DFT results

Compound & Space group & Case & Theory & Remark & Result \\
\hline
Ta2SnSi3C6 & P1 & - & PBEsol & - & near-Fermi-level density of states (DOS, window half-width ≈ 0.4 eV) 0.304 states/eV per atom \\
Mo3HfSe2Te6 & P3m1 & - & vdW-DF-cx & - & near-Fermi-level density of states (DOS, window half-width ≈ 0.4 eV) 0.250 states/eV per atom \\
ZrHf3Sb2As2 & P-3m1 & -1.5% biaxial strain parallel to (10-10) & r2SCAN & doubtful: the average over energy may be far from the value at the Fermi level itself, and can even change the other way & near-Fermi-level density of states (DOS, window half-width ≈ 0.4 eV) 0.272 states/eV per atom \\
In4Mn4WCr3Mo4 & P-43m & - & r2SCAN & doubtful & near-Fermi-level density of states (DOS, window half-width ≈ 0.4 eV) 0.586 states/eV per atom; electron spin polarization in an energy window around EF 12.31 %; max. atomic spin moment ms 3.766 Bohr magnetons \\
Cr5Y3O12 & Ia-3d & - & LDA & - & near-Fermi-level density of states (DOS, window half-width ≈ 0.4 eV) 0.406 states/eV per atom; electron spin polarization in an energy window around EF 95.52 %; max. atomic spin moment ms 2.840 Bohr magnetons \\
Nb3Ni2AgAl15 & Cm & - & GAM & - & near-Fermi-level density of states (DOS, window half-width ≈ 0.4 eV) 0.441 states/eV per atom \\
Ga2Ca5P4 & Cmce & - & LDA & - & near-Fermi-level density of states (DOS, window half-width ≈ 0.4 eV) 0.176 states/eV per atom \\
Zn2Au2Ba3P4 & P-3m1 & - & optPBE-vdW & - & near-Fermi-level density of states (DOS, window half-width ≈ 0.4 eV) 0.142 states/eV per atom \\